Calculated properties

Crystal & Space group & Theory & Result \\
\hline
Ni9Bi & C2/m & r2SCAN & mean atomic volume 12.8 Å3/atom \\
rhombohedral Al2GeMgO6 & R3 & r2SCAN & ΔHf -2.80 eV per atom \\
CrRuSbO6 & P42nm & r2SCANh & electronic band gap (r2SCANh hybrid meta-GGA) 1.65 eV; Eg,dir − Eg (r2SCANh) 0.02 eV \\
triclinic As6Cl8O5 & P1 & r2SCAN & calculated density 2.80 g/cm³; ΔE vs. competing phases 30 meV per atom; atomisation energy per atom 3.21 eV per atom \\